First-principles data

compound, method, remark, result
an adatom of Ti on free-standing monolayer 2H-WSe2, HSE06 hybrid DFT, "the same atoms are lower as another defect; such sites, shapes and spins missed their lab check", Ti atom height h relative to the outer atomic plane of the sheet at charge +1 1.76 Å; Bader charge of the Ti atom in charge state +1 0.99 e; overall spin moment when the charge is 0 4 μ_B; minimum Ti–Se distance for defect charge 0 2.55 Å; Ti atom height h relative to the outer atomic plane of the sheet at charge 0 1.69 Å; Bader charge of the Ti atom in charge state 0 0.80 e
an adatom of Ti on free-standing monolayer GeS (puckered), HSE06 hybrid DFT, "the same atoms are lower as another defect; such sites, shapes and spins missed their lab check", Ti atom height h relative to the outer atomic plane of the sheet at charge +1 0.89 Å; Bader charge of the Ti atom in charge state +1 1.44 e; overall spin moment when the charge is 0 2 μ_B; minimum Ti–S distance for defect charge 0 2.35 Å; Ti atom height h relative to the outer atomic plane of the sheet at charge 0 1.02 Å; Bader charge of the Ti atom in charge state 0 1.22 e